Computed values

Within ωB97M-V//PBE0-D3(BJ), gaseous NiCp(NO) (remark: spin-contaminated) is found to have a ground-state spin multiplicity (2S+1) of 1. Within ωB97M-V//ωB97X-D3(BJ), gaseous POCl (name: chlorooxophosphorus) is found to have a multiplicity of the electronic ground state of 1. gaseous Ru(thd)3 (thd: 2,2,6,6-tetramethyl-3,5-heptanedionato) was studied in ωB97M-V//PBE0-D3(BJ), where its ground-state spin multiplicity (2S+1) equals 2. Within ωB97M-V//ωB97X-D3(BJ), gaseous HfCl2⁻ (anion of: hafnium dichloride) is found to have a multiplicity of the electronic ground state of 2. gaseous Hf(NCO)2⁻ (anion of: bis(isocyanato)hafnium) was studied in ωB97M-V//ωB97X-D3(BJ), where its multiplicity of the electronic ground state equals 2. gaseous Ta(OMe)4⁻ (anion of: tetramethoxotantalum) was studied in ωB97M-V//ωB97X-D3(BJ), where its multiplicity of the electronic ground state equals 1. gaseous TeH⁺ (cation of: tellurium monohydride) was studied in ωB97M-V//ωB97X-D3(BJ), where its multiplicity of the electronic ground state equals 3. gaseous CH2NMe2⁻ (anion of: dimethylaminomethyl radical) was studied in ωB97M-V//ωB97X-D3(BJ) (remark: the ion is at best metastable), where its multiplicity of the electronic ground state equals 1.